First-principles data

beta-Ga$_{2}$O$_{3}$, Ga vacancy by hybrid DFT (HSE06) (remark: v_Ga(+2) can rearrange into a lower defect; the host may rearrange around v_Ga(+2); v_Ga can rearrange into a lower defect; shallow levels aren't counted) => highest stable charge state 2 e
diamond cubic Si, substitutional Zn dopant by hybrid DFT (HSE06) (remark: shallow levels aren't counted) => highest stable charge state 0 e, lowest stable net charge -2 e